Calculated properties

| Compound | Symmetry | Functional | Pressure dependence ∂νi/∂P of the highest-frequency vibration [cm-1/GPa] | Grüneisen parameter γi of the highest-wavenumber mode | Minimum mode Grüneisen parameter for frequencies at or above 50 cm-1 | Bulk modulus B [GPa] |
|---|---|---|---|---|---|---|
| ZrRhP | Pnma | DFT (r2SCAN) | 3.4 | 1.94 | 1.56 | 209 |